{"compound": "Co5In", "space_group": "Cmmm, no. 65", "method": "DFT-r2SCAN", "unscreened plasma frequency [eV]": 6.42, "root-mean-square Fermi velocity [×10⁵ m/s]": 4.88, "interconnect figure of merit ρλ [×10⁻¹⁶ Ω m²]": 8.86, "lowest plasma frequency ω_p [eV]": 5.78, "ħω_p (max) [eV]": 6.74, "best-axis ρλ [×10⁻¹⁶ Ω m²]": 7.74}
{"compound": "HfZrCuIn", "space_group": "P4mm, no. 99", "method": "DFT-r2SCAN", "unscreened plasma frequency [eV]": 3.55, "root-mean-square Fermi velocity [×10⁵ m/s]": 3.84, "interconnect figure of merit ρλ [×10⁻¹⁶ Ω m²]": 16.8, "lowest plasma frequency ω_p [eV]": 3.32, "ħω_p (max) [eV]": 3.65, "best-axis ρλ [×10⁻¹⁶ Ω m²]": 14.3}